Simulation summary

compound	case	functional	result
gaseous GaFI⁻	singlet, anion of: fluoroiodogallium	ωB97X-D3(BJ)	d(Ga–F) 1.851 Å; d(Ga–I) 2.799 Å; angle subtended at Ga by F and I 97 deg
gaseous GaF3(py)	name: trifluoro(pyridine)gallium	ωB97X-D3(BJ)	centre-to-ligand Ga–F distance 1.762 Å; d(Ga–N) 2.018 Å; θ_min(F–Ga–F) 114 deg; largest F–Ga–F bond angle 119 deg; minimum bond angle θ(F–Ga–N) 100 deg; θ_max(F–Ga–N) 105 deg
gaseous GaF2Cl	name: chlorodifluorogallium	ωB97X-D3(BJ)	centre-to-ligand Ga–F distance 1.733 Å; d(Ga–Cl) 2.093 Å; angle subtended at Ga by Cl and F 122 deg; angle subtended at Ga by two F atoms 117 deg
gaseous GaF(NH2)⁺	singlet, cation of: amidofluorogallium	ωB97X-D3(BJ)	d(Ga–F) 1.673 Å; d(Ga–N) 1.740 Å; angle subtended at Ga by F and N 175 deg
the gas-phase ligand exchange GaF3 + Zn(C2H5)2 → Ga(C2H5)F2 + Zn(C2H5)F	-	ωB97X-D3(BJ)	distance between the Ga and F atoms of the reacting bond in the first reactant 1.73 Å; Ga–F Mayer bond order in the first reactant (reacting bond) 1.06; Hirshfeld charge of Ga in the first reactant 0.83 e; reacting Zn-C bond distance in reactant 2 1.96 Å; Mayer bond order (MBO) of the reactive Zn–C bond in the second reactant 0.97; q(Zn) (Hirshfeld, second reactant) 0.48 e
gaseous GaF3(py)⁻	doublet, anion of: trifluoro(pyridine)gallium	ωB97X-D3(BJ)	centre-to-ligand Ga–F distance 1.795 Å; d(Ga–N) 1.908 Å; θ_min(F–Ga–F) 108 deg; largest F–Ga–F bond angle 112 deg; minimum bond angle θ(F–Ga–N) 108 deg; θ_max(F–Ga–N) 112 deg
product complex for the gas-phase abstraction reaction GaF3 + SiH3 → GaF2 + SiH3F	doublet	ωB97X-D3(BJ)	length of the Ga–F bond that is cleaved in the reaction 2.21 Å; bond order (Mayer) of the Ga–F bond broken on going from reactants to products 0.20; distance between the Si and F atoms that become bonded in the reaction 1.66 Å; Si–F Mayer BO (bond made in the reaction) 0.87
gaseous GaFCl⁻	singlet, anion of: chlorofluorogallium	ωB97X-D3(BJ)	d(Ga–F) 1.859 Å; d(Ga–Cl) 2.397 Å; angle subtended at Ga by Cl and F 97 deg
gas-phase insertion pathway from GaF3 + SiF2 to Ga(SiF3)F2	-	ωB97X-D3(BJ)	Ga···F separation in the product after cleavage of this bond 3.28 Å; MBO(Ga···F) for the cleaved bond in the product 0.00; new Ga–Si bond length in the product 2.37 Å; BO_Mayer(Ga–Si) of the new bond in the product 0.91; new Si–F bond length in the product 1.58 Å; BO_Mayer(Si–F) of the new bond in the product 1.18
gaseous GaF3(NCMe)⁻	doublet, anion of: (acetonitrile)trifluorogallium	ωB97X-D3(BJ)	centre-to-ligand Ga–F distance 1.797 Å; d(Ga–N) 1.909 Å; θ_min(F–Ga–F) 108 deg; largest F–Ga–F bond angle 109 deg; minimum bond angle θ(F–Ga–N) 108 deg; θ_max(F–Ga–N) 114 deg
the transition state of the gas-phase ligand exchange GaF3 + SiH2Cl2 → GaHF2 + SiHCl2F	singlet path	ωB97X-D3(BJ)	bond-breaking Ga···F distance 1.90 Å; Mayer bond index of the breaking Ga···F bond 0.53; bond-breaking Si···H distance 1.69 Å; Mayer bond index of the breaking Si···H bond 0.50; bond-forming Ga···H distance 1.68 Å; Mayer bond index for the forming Ga-H bond 0.45